Compound  System  Functional  Remark  Onset energy of the oxygen K-edge NEXAFS spectrum at the 0.25 Mb level [eV]  Center of gravity of the O K-edge absorption from 528 to 548 eV [eV]  X-ray absorption peak energy E_p (O K edge, 1st of 3 peaks) [eV]  O K-edge absorption peak energy (2nd of 3 peaks) [eV]  O K-edge absorption peak energy (3rd of 3 peaks) [eV]
amorphous InGaZnO4 of low density (5.24 g/cm³)  O atom (neighbours Zn at 1.82 Å (which has 3 O), Ga at 1.88 Å (4 O), Zn at 1.90 Å (4 O); 2.99 Å from the defect) at an O vacancy (charge 0; the missing O was bonded to 2 Ga and 1 Zn; nearest metals Ga at 1.6 Å, Ga at 1.7 Å, Zn at 2.6 Å, Ga at 3.3 Å and Zn at 3.5 Å), 1 eV broadening, energy scale calibrated to ZnO's measured peak  r²SCAN with a full core hole  such values missed their lab check; a learned potential made the glass  531.47  538.81  535.3  537.1  543.8